DFT results

With r2SCAN+rVV10, we obtain for SiH2Cl2 adsorbed on a free monolayer of MoS2, with one top S in 16 missing (coverage 0.72 per nm², intact) a closest-contact distance between adsorbate Si and surface S atoms not bonded to each other of 3.67 Å, a largest Si-Cl bond length change upon adsorption of 0.006 Å and a largest Si-H bond length change upon adsorption of -0.001 Å.